## Ru(0001), with a quarter layer of O in hcp hollows (2×2), N atom (bonded to 2 C and Zr; one of 2 alike) of intact adsorbed Zr(NMe2)4, coverage 0.99 per nm²
r2SCAN+rVV10 results
bond length N-C: 1.45 Å
bond length N-Zr: 2.06 Å
height above the adsorbate-free surface's top heavy atom: 3.2 Å

## dried amorphous SiO2 substrate with exposed, strained silicon sites and 1.4 × 10¹⁴ free OH groups per cm², N atom (in C2H6N; bonded to 2 C, and to Si of the surface) of reacted Mo(NMe2)4 (split into C6H18MoN3 (on O) and C2H6N (on Si)), adsorption density 0.69 nm⁻²
r2SCAN+rVV10 results
remark: one small patch, and a learned potential made the glass; the surface is metastable, as it has a lower form; other products may be lower
bond length N-C: 1.45 Å
bond length N-Si (to the surface): 1.68 Å
height above the adsorbate-free surface's top heavy atom: 0.0 Å

## hydroxylated wurtzite ZnO(0001), with 5.6 bridging OH per nm², N atom (in C6H18HfN3; bonded to 2 C and Hf, and to Zn of the surface; one of 2 alike) of the adsorbed product of the step O-H* + Hf(NMe2)4 → O-Hf(NMe2)3* + HNMe2, coverage 0.92 per nm²
r2SCAN+rVV10 results
remark: the slab has an unscreened polarization field; the product may have lower forms
bond length N-C: 1.47 Å
bond length N-Hf: 2.31 Å
bond length N-Zn (to the surface): 2.20 Å
height above the adsorbate-free surface's top heavy atom: 1.2 Å

## OH-terminated amorphous InGaZnO4 (6.9 OH nm⁻²), N atom (in C8H25N4Zr; bonded to 2 C and Zr, and to Ga of the surface) of reacted Zr(NMe2)4 (turned into C8H25N4Zr (with H from the slab, on Ga and O)), adsorption density 0.86 nm⁻²
r2SCAN+rVV10 results
remark: one small patch, and a learned potential made the glass; the surface is metastable, as it has a lower form; other products may be lower
bond length N-C: 1.48 Å
bond length N-Zr: 2.44 Å
bond length N-Ga (to the surface): 1.96 Å
height above the adsorbate-free surface's top heavy atom: 0.8 Å

## bare Ge(100) slab with p(2×2) dimer buckling, N atom (in C6H18HfN3; bonded to 2 C and Hf; one of 2 alike) of the adsorbed product of the step Hf(NMe2)4 → Hf(NMe2)3* + NMe2*, adsorption density 0.78 nm⁻²
r2SCAN+rVV10 results
remark: the product may have lower forms
bond length N-C: 1.45 Å
bond length N-Hf: 1.99 Å
height above the adsorbate-free surface's top heavy atom: 3.2 Å

## pristine monoclinic HfO2(-111), N atom (in C9H24HfN3; bonded to 2 C and Hf) of the adsorbed product of the step Hf(NEtMe)4 → Hf(NEtMe)3* + NEtMe*, adsorption density 0.76 nm⁻²
r2SCAN+rVV10 results
remark: the product may have lower forms
bond length N-C: 1.46 Å
bond length N-Hf: 2.04 Å
height above the adsorbate-free surface's top heavy atom: 2.9 Å

## buckled-dimer Si0.5Ge0.5(100)p(2×2) surface without adsorbates, N atom (bonded to 2 C, and to Si of the surface) of intact adsorbed pyridine, adsorption density 0.82 nm⁻²
r2SCAN+rVV10 results
remark: one random arrangement of the alloy
bond length N-C: 1.35 Å
bond length N-Si (to the surface): 1.89 Å
height above the adsorbate-free surface's top heavy atom: 1.1 Å

## bare AlN(10-10) surface, N atom (bonded to 2 C and Si, and to Al of the surface) of intact adsorbed SiMe3(NMe2), adsorption density 1.08 nm⁻²
r2SCAN+rVV10 results
remark: at best metastable, as a reacted form is lower
bond length N-C: 1.49 Å
bond length N-Si: 1.86 Å
bond length N-Al (to the surface): 2.06 Å
height above the adsorbate-free surface's top heavy atom: 2.1 Å

## Al2O3(0001) (α phase, clean surface), N atom (in C4H12NSi; bonded to 2 C and Si, and to Al of the surface) of reacted SiH3(NEt2) (split into C4H12NSi (on Al and O) and H (on Al)), adsorption density 0.73 nm⁻²
r2SCAN+rVV10 results
remark: other products may be lower
bond length N-C: 1.50 Å
bond length N-Si: 1.86 Å
bond length N-Al (to the surface): 1.94 Å
height above the adsorbate-free surface's top heavy atom: 2.1 Å

## gaseous (tert-butylimido)tris(diethylamido)tantalum (Ta(NtBu)(NEt2)3), N atom (bonded to C and Ta), gas phase, single molecule
r2SCAN+rVV10 results
bond length N-C: 1.43 Å
bond length N-Ta: 1.78 Å

## gaseous tris(dimethylamido)gallium (Ga(NMe2)3), N atom (bonded to 2 C and Ga; one of 3 alike), gas phase, single molecule
r2SCAN+rVV10 results
bond length N-C: 1.44 Å
bond length N-Ga: 1.81 Å

## β-Si3N4(0001) surface with 6.0 OH and 6.0 NH groups per nm², N atom (in C8H25HfN4; bonded to 2 C and Hf; one of 3 alike) of reacted Hf(NMe2)4 (turned into C8H25HfN4 (with H from the slab, on O)), adsorption density 0.67 nm⁻²
r2SCAN+rVV10 results
remark: the surface is metastable, as it has a lower form; other products may be lower
bond length N-C: 1.45 Å
bond length N-Hf: 2.04 Å
height above the adsorbate-free surface's top heavy atom: 2.1 Å

## clean Si-Co-Si trilayer-terminated CoSi2(111), N atom (in C2H6N; bonded to 2 C, and to Si of the surface) of reacted Sn(NMe2)4 (split into C6H18N3Sn (on Co and Si) and C2H6N (on Si)), adsorption density 0.91 nm⁻²
r2SCAN+rVV10 results
remark: other products may be lower
bond length N-C: 1.45 Å
bond length N-Si (to the surface): 1.75 Å
height above the adsorbate-free surface's top heavy atom: 1.8 Å

## bare MgO(100) surface, N atom (in C2H6N; bonded to 2 C, and to Mg of the surface) of the adsorbed product of the step SiMe3(NMe2) → SiMe3* + NMe2*, adsorption density 0.71 nm⁻²
r2SCAN+rVV10 results
remark: the product may have lower forms
bond length N-C: 1.44 Å
bond length N-Mg (to the surface): 2.08 Å
height above the adsorbate-free surface's top heavy atom: 2.3 Å

## OH/H-terminated Si(100)-(2×1) (one of each per dimer, all OH on the same side of the dimer row), N atom (in C2H6N; bonded to 2 C, and to Si of the surface) of reacted Sn(NMe2)4 (split into C6H19N3Sn (with H from the slab, on Si) and C2H6N (on Si)), adsorption density 0.85 nm⁻²
r2SCAN+rVV10 results
remark: other products may be lower
bond length N-C: 1.46 Å
bond length N-Si (to the surface): 1.75 Å
height above the adsorbate-free surface's top heavy atom: 0.2 Å

## bare TiN(100) surface, N atom (in C2H6N; bonded to 2 C, and to Ti of the surface) of the adsorbed product of the step SiMe2(NMe2)2 → SiMe2(NMe2)* + NMe2*, adsorption density 0.86 nm⁻²
r2SCAN+rVV10 results
remark: the product may have lower forms
bond length N-C: 1.44 Å
bond length N-Ti (to the surface): 1.95 Å
height above the adsorbate-free surface's top heavy atom: 2.1 Å

## gaseous tris(dimethylamido)bismuth (Bi(NMe2)3), N atom (bonded to 2 C and Bi; one of 3 alike), isolated molecule
r2SCAN+rVV10 results
bond length N-C: 1.45 Å
bond length N-Bi: 2.15 Å

## hydroxylated m-ZrO2(-111) at a bridging OH coverage of 4.5 nm⁻², N atom (in C6H17N2OZr; bonded to 2 C and Zr, and to Zr of the surface) of the adsorbed product of the step O-Zr(NEtMe)3* + H2O → O-Zr(NEtMe)2(OH)* + HNEtMe (earlier: Zr(NEtMe)4 binds at O-H and loses NEtMe as HNEtMe), adsorption density 0.75 nm⁻²
r2SCAN+rVV10 results
remark: the product may have lower forms
bond length N-C: 1.48 Å
bond length N-Zr: 2.21 Å
bond length N-Zr (to the surface): 2.45 Å
height above the adsorbate-free surface's top heavy atom: 1.2 Å

## 3C-SiC in F-43m, interstitial N, 3C polytype, charge +2, C2v symmetry
PBEsol at r2SCAN's lattice results
bond length N-C (at the defect): 1.281 Å

## bare RuAl(110) surface, N atom (bonded to 2 C and Al, and to Ru of the surface; one of 2 alike) of intact adsorbed Al(NMe2)3, adsorption density 1.00 nm⁻²
r2SCAN+rVV10 results
bond length N-C: 1.47 Å
bond length N-Al: 1.92 Å
bond length N-Ru (to the surface): 2.28 Å
height above the adsorbate-free surface's top heavy atom: 2.5 Å

## bare Ir(111), N atom (in C6H18HfN3; bonded to 2 C and Hf, and to Ir of the surface; one of 2 alike) of the adsorbed product of the step Hf(NMe2)4 → Hf(NMe2)3* + NMe2*, coverage 0.98 per nm²
r2SCAN+rVV10 results
remark: the product may have lower forms
bond length N-C: 1.47 Å
bond length N-Hf: 2.13 Å
bond length N-Ir (to the surface): 2.22 Å
height above the adsorbate-free surface's top heavy atom: 2.4 Å

## C in Fd-3m, interstitial N, charge +1, C2 but nearly C2v symmetry
HSE06 at r2SCAN's lattice results
bond length N-C (the shortest at the defect): 1.254 Å

## adsorbate-free Rh(111), N atom (bonded to 2 C, and to Rh of the surface) of intact adsorbed pyridine, adsorption density 1.01 nm⁻²
r2SCAN+rVV10 results
bond length N-C: 1.39 Å
bond length N-Rh (to the surface): 2.09 Å
height above the adsorbate-free surface's top heavy atom: 2.1 Å

## gaseous tris(dimethylamido)antimony (Sb(NMe2)3), N atom (bonded to 2 C and Sb; one of 3 alike), isolated molecule
r2SCAN+rVV10 results
bond length N-C: 1.45 Å
bond length N-Sb: 2.03 Å